OH-terminated α-cristobalite SiO2(101) with 4.9 single Si-OH groups per nm², band of the Si-O stretch of OH bonded to Hf and Si (one mode per cell) at the reacting site after the step O-Hf(C5H5)(OH)2* + H2O → O-Hf(OH)3* + CpH (earlier: HfCp(NMe2)3 binds at O-H and loses NMe2 as HNMe2, then H2O replaces the grafted group's NMe2 with OH, releasing HNMe2 (twice)), lateral cell size 1.6 nm² by PBEsol (remark: the product may have lower forms) => ⟨d⟩ of the stretching bonds 1.654 angstrom